First-principles data

wurtzite GaN [P63mc], Al on Ga's site next to interstitial N, charge +2, C1 symmetry, local vibrational mode: the 4th highest of 8, in a phonon gap by DFT (r2SCAN) => mode KE fraction on one nearby N 0.29, fractional contribution of the defect's aluminum atom to the kinetic energy of the mode 0.19, fractional contribution of the defect's nitrogen atom to the kinetic energy of the mode 0.09, modal KE fraction (N neighbor, 1.18 Å from defect N) 0.07, fraction of the mode's kinetic energy on one N atom 1.86 Å from the defect Al atom 0.06, fraction of the mode's kinetic energy on one N atom 1.85 Å from the defect Al atom 0.05
cubic Y$_2$O$_3$, H$_{\mathrm{i}}$–O$_{\mathrm{i}}$, charge -1, C1 symmetry, local vibrational mode: the 5th highest of 5, mostly of atoms other than the defect's H and O by DFT (r2SCAN) (remark: may lie within the host's longitudinal optical band) => mode KE fraction on an O neighbour at 2.64 Å from the defect O (higher value of 2 such neighbours) 0.21, mode KE fraction on one nearby O 0.13, fractional contribution to the mode kinetic energy from the lesser contributor of 2 oxygen atoms 2.64 Å from the defect's oxygen 0.11, modal KE fraction (O neighbor, 2.68 Å from defect O) 0.03
GaP, Si$_{\mathrm{Ga}}$–V$_{\mathrm{Ga}}$, charge -2, Cs symmetry, local vibrational mode: the 3rd highest of 4 by DFT (r2SCAN) => fractional contribution of the defect's silicon atom to the kinetic energy of the mode 0.52, squared amplitude of the normalised mass-weighted eigenvector on a P atom 2.31 Å from the defect Si, larger of 2 such values 0.19, fraction of the mode's kinetic energy on a P atom 2.31 Å from the defect's Si atom (smaller fraction of 2 such atoms) 0.18, fractional contribution to the mode kinetic energy from a P neighbour 2.23 Å away from the Si of the defect 0.03, displacement angle θ relative to ⟨110⟩ (defect Si) 1 deg
4H-SiC [#186], As$_{\mathrm{Si}}$–C$_{\mathrm{i}}$, 4H polytype, charge -1, C1 symmetry, local vibrational mode: the highest of 2, mainly a stretch of C-C by DFT (r2SCAN) => fractional contribution of the defect's carbon atom to the kinetic energy of the mode 0.59, proportion of the vibrational mode's kinetic energy localised on one carbon atom 1.45 Å from the defect's carbon 0.37, inclination to the c axis of the motion of the carbon atom in the defect 60 deg
zircon-type HfSiO$_4$, Si$_{\mathrm{Hf}}$–Si$_{\mathrm{Hf}}$, charge +2, C1 symmetry, local vibrational mode: the highest of 4 found about its light atoms, in a phonon gap by DFT (r2SCAN) (remark: further local modes may be missing) => fraction of the mode's kinetic energy on one O atom 1.72 Å from the defect Si atom 0.04, KE(O)/KE(mode) for O at 1.60 Å from defect Si (lower ratio of 2 such atoms) 0.03, mode KE fraction on one nearby O 0.02
2H-MoS2 [P63/mmc], O on S's site next to Ti on Mo's site, 2H polytype, at the measured lattice, charge -1, Cs symmetry, local vibrational mode: the 3rd highest of 3, mostly of atoms other than the defect's O, in a phonon gap by DFT (r2SCAN) => squared amplitude of the normalised mass-weighted eigenvector on a Mo atom 2.05 Å from the defect O, larger of 2 such values 0.17, fraction of the mode's kinetic energy on a Mo atom 2.05 Å from the defect's O atom (smaller fraction of 2 such atoms) 0.17, fractional contribution to the mode kinetic energy from a Ti neighbour 2.00 Å away from the O of the defect 0.15, mode KE fraction on one nearby S 0.12
zinc-blende InP [F-43m], N on P's site next to O on P's site, charge -1, C1 but nearly Cs symmetry, local vibrational mode: the highest of 5, mainly a stretch of In-N by DFT (r2SCAN) => fractional contribution of the defect's nitrogen atom to the kinetic energy of the mode 0.94, fraction of the mode's kinetic energy on one In atom 2.20 Å from the defect N atom 0.03, displacement angle θ relative to ⟨111⟩ (defect N) 17 deg
AlAs, Be$_{\mathrm{Al}}$–Si$_{\mathrm{Al}}$, charge 0, Cs symmetry, local vibrational mode: the highest of 3 by DFT (r2SCAN) => fractional contribution of the defect's beryllium atom to the kinetic energy of the mode 0.90, fraction of the mode's kinetic energy on an As atom 2.30 Å from the defect's Be (larger fraction of 2 such atoms) 0.02, KE(As)/KE(mode) for As at 2.30 Å from defect Be (lower ratio of 2 such atoms) 0.02, displacement angle θ relative to ⟨110⟩ (defect Be) 0 deg